First-principles data

When a H vacancy (V_H) in BaHI3O9 (P2_1/c, #14) (in equilibrium with the phases into which the crystal would decompose) is calculated with r2SCAN with HSE06 band edges (remark: further charges may be stable), the formation energy with Fermi level in mid gap is -0.17 eV.

We ran r2SCAN with HSE06 band edges on F on the Se site (F_Se) in LaSeF (P6_3/mmc, #194) and found that its transition level above valence band (+1/0) is 2.61 eV and its transition level below conduction band (+1/0) is 0.02 eV.